First-principles data

Within HSE06+D3(BJ), the point defect Zr$_\text{Bi}$ (site 1 of 3) in Bi$_{3}$Sc$_{2}$SbTe$_{9}$ (No. 8) (16.7% Zr) is found to have a theoretical E$_{LUMO}$ − E$_{HOMO}$ of 0.760 eV, a total spin magnetic moment of the cell of 1 μ_B and a maximum site-projected spin moment of 0.608 μ_B.

Pb2Bi2S3Po2 (P-3m1) was studied in DFT (LDA), where its theoretical E$_{LUMO}$ − E$_{HOMO}$ equals 0.132 eV.

The point defect Ni$_\text{Mo}$ in rocksaline MoMgN$_{2}$ (1 in 8) was studied in vdW-DF-cx, where its theoretical E$_{LUMO}$ − E$_{HOMO}$ equals 0.000 eV.

Within DFT-PBEsol, Hf substituting for Ti in 1T-TiS2 (P-3m1) (1 in 9) is found to have a theoretical E$_{LUMO}$ − E$_{HOMO}$ of 0.000 eV.

Within DD-RSH-CAM, the point defect F$_\text{i}$[0] in CoBaSe$_{2}$O$_{8}$ (No. 148) (36-atom cell) is found to have a theoretical E$_{LUMO}$ − E$_{HOMO}$ of 4.637 eV, a total spin magnetic moment of the cell of 10 μ_B and a maximum site-projected spin moment of 3.514 μ_B.

Within HSE06@PBE, the point defect Si$_\text{B}$ in MgBa$_{2}$B$_{2}$O$_{6}$ (No. 166) (12.5% Si) is found to have a theoretical E$_{LUMO}$ − E$_{HOMO}$ of 2.306 eV, a total spin magnetic moment of the cell of 1 μ_B and a maximum site-projected spin moment of 0.199 μ_B.

Within hybrid DFT (HSE06), PtCuSr$_{3}$O$_{6}$ (No. 15) (remark: not the ground state) is found to have a theoretical E$_{LUMO}$ − E$_{HOMO}$ of 3.021 eV and a maximum site-projected spin moment of 0.714 μ_B.

Within hybrid DFT (HSE06), the point defect N$_\text{C}$ (next to 1 H) in LiC$_{2}$HO$_{2}$ (No. 2) (1 in 12) is found to have a theoretical E$_{LUMO}$ − E$_{HOMO}$ of 2.031 eV, a total spin magnetic moment of the cell of 1 μ_B and a maximum site-projected spin moment of 0.296 μ_B.

Within BLYP, the point defect Sn$_\text{As}$ (site 2 of 2) in ordered InAs$_{0.75}$Sb$_{0.25}$ (No. 115) (1 in 12) is found to have a theoretical E$_{LUMO}$ − E$_{HOMO}$ of 0.000 eV.

Ga$_{3}$In$_{3}$S$_{2}$Se$_{4}$ (No. 156) was studied in rVV10, where its theoretical E$_{LUMO}$ − E$_{HOMO}$ equals 0.133 eV.

The point defect Va$_\text{Si}$[0] (9-fold site) in Ni$_{4}$Ti$_{3}$Si$_{4}$ (No. 12) (33-atom cell) was studied in r2SCAN+rVV10, where its theoretical E$_{LUMO}$ − E$_{HOMO}$ equals 0.000 eV.

The point defect Va$_\text{Sn}$[0] in SnSi$_{6}$ (No. 12) (42-atom cell) was studied in hybrid DFT (HSE06), where its theoretical E$_{LUMO}$ − E$_{HOMO}$ equals 0.000 eV.

Within r2SCANh, the point defect Pb$_\text{Ga}$ in GaInSSe (No. 12) (1 in 6) is found to have a theoretical E$_{LUMO}$ − E$_{HOMO}$ of 0.685 eV, a total spin magnetic moment of the cell of 1 μ_B and a maximum site-projected spin moment of 0.195 μ_B.

Within r2SCAN0, a gallium substitutional on zinc in La2ZnCrO6 (R-3) (1 out of 4) is found to have a theoretical E$_{LUMO}$ − E$_{HOMO}$ of 2.768 eV, a total spin magnetic moment of the cell of 9 μ_B and a maximum site-projected spin moment of 2.559 μ_B.

Within HSE06+D3(BJ), copper metasilicate (No. 51) (remark: not the ground state) is found to have a theoretical E$_{LUMO}$ − E$_{HOMO}$ of 3.826 eV and a maximum site-projected spin moment of 0.777 μ_B.

Ba substituting for K in KAs2 (C2/m) (1 in 12) was studied in optB88-vdW, where its theoretical E$_{LUMO}$ − E$_{HOMO}$ equals 0.000 eV.